{"formula": "SiH2Cl2/Cl-covered GaN(0001), 3 Cl per 4 top Ga", "case": "coverage 0.95 × 10¹⁴ cm⁻², molecular state", "xc": "r2SCAN+rVV10", "remark": "the slab has an unscreened polarization field", "shortest nonbonded distance from Si of the adsorbed species to Cl of the substrate surface [Å]": 3.58, "maximum adsorption-induced Si–Cl bond length change [Å]": 0.004, "maximum adsorption-induced Si–H bond length change [Å]": -0.001}